Within r²SCAN, CsH3Mg (space group R-3m) is found to have a static εr of 8. La2O4 (space group Amm2) was studied in r²SCAN, where its static εr equals 16.